Nb2LiNaO6 [R3, No. 146] by DFT (LDA) → calculated smallest direct gap 3.942 eV
TiBi2PbO6 [R3, No. 146], +2% (0001) biaxial strain by PBE0 (remark: doubtful: the k-points may have missed a band edge, or a crossing of bands) → calculated smallest direct gap 4.037 eV
Ga3PAs2 [P3m1, No. 156] by LDA+SOC → calculated smallest direct gap 0.267 eV
GeSi11 [Cm, No. 8] by HSE06@PBE → calculated smallest direct gap 1.665 eV
monoclinic In2Ge2O7, +1.6% [100] uniaxial strain by HSE06@PBE → calculated smallest direct gap 3.459 eV; vs lab value: unstrained In2Ge2O7 (C2/m): band gap 4.43 eV
PbHgSeTe [R3m, No. 160] by DFT-PBE (remark: doubtful: the gap is so narrow that the bands may be crossed or inverted) → calculated smallest direct gap 0.312 eV
ZrSSe [P3m1, No. 156] by GW (G0W0 from PBE) → calculated smallest direct gap 2.070 eV
ScLiCu2F6 [Fm-3m, No. 225], at 6 GPa by HSE03 → calculated smallest direct gap 2.427 eV